crystal	symmetry	theory	result
MgFe₂NbO₆ (magnesium iron niobium oxide)	P1	r2SCAN+U	bulk modulus 168 GPa
TaRh2	C2/m	DFT-r2SCAN	nearest neighbours (Ta–Rh) 2.67 Å
Ag3 Sb1 Se3	P2₁/c	DFT-r2SCAN	field gradient Vzz (Sb) -21.6 ×10²¹ V/m²; field gradient's asymmetry (Sb) 0.26; quadrupole coupling size (Sb) 284 MHz; highest NQR line (Sb) 84.1 MHz
LaPd₉Sn₂ intermetallic	P4/mmm	DFT-r2SCAN	nearest neighbours (Pd–Sn) 2.80 Å; nearest neighbours (Pd–Pd) 2.81 Å; nearest neighbours (La–Pd) 2.90 Å